ZnIn2 (Fm-3m) by WC → incompressibility 50 GPa
LaVBN (No. 129) by DFT (PBEsol) → incompressibility 154 GPa
SrCd2P2 (C2/m) by PET-OMAD-S (machine-learned potential) → incompressibility 61 GPa
zinc selenide (ZnSe), under uniaxial strain of -0.8% in the [001] direction by DFT (PBEsol) → incompressibility 67 GPa [measured: unstrained ZnSe (zincblende, F-43m): bulk modulus = 60 GPa]